We ran DFT-r2SCAN on CuMg6Ni5 in Cmmm and found that its bulk resistivity times mean free path along the axis where the product is largest is 12.8 ×10⁻¹⁶ Ω m² and its spin polarization P of the electric current is 52 %.
We ran DFT-r2SCAN on Ca3Pd4Si2 in C2/m and found that its bulk modulus K is 80 GPa.
When CuZn3 in Pmmn is calculated with DFT-r2SCAN, the atomic volume is 13.1 A^3/atom.
We ran r²SCAN+rVV10 on BaBiCd2Sb in P3m1 and found that its shortest Cd–Sb bond length is 2.92 Å, its shortest Cd–Bi bond length is 2.95 Å and its shortest Ba–Sb bond length is 3.50 Å.
When Br6Fr2NaSc in Fm-3m is calculated with r²SCAN+rVV10, the highest Br NQR frequency is 48.6 MHz.
We ran r²SCAN+rVV10 on BiCl6Na2Tl in R3 and found that its shortest Bi–Cl bond length is 2.70 Å, its shortest Na–Cl bond length is 2.73 Å and its shortest Tl–Cl bond length is 3.10 Å.
When C2H4N5NaO6 in C2/c is calculated with r²SCAN+rVV10 shifted to the HSE06 gap, the refractive index approximately perpendicular to (001) at a wavelength of 589 nm is 1.42, the index of refraction along b at a wavelength of 589 nm is 1.88 and the refractive index at 589 nm in a direction 5° from the a axis is 1.91.
We ran DFT-r2SCAN on Ca2Cu4Ge3Sn in P-4m2 and found that its electron occupation of the 3d subshell per copper atom is 9.7, its DOS-weighted average of E − EF over occupied Cu 3d states is -3.38 eV, its electron occupation of the 5s subshell per tin atom is 1.5, its DOS-weighted average of E − EF over occupied Sn 5s states is -7.59 eV, its electron occupation of the 5p subshell per tin atom is 3.1 and its DOS-weighted average of E − EF over occupied Sn 5p states is -3.48 eV.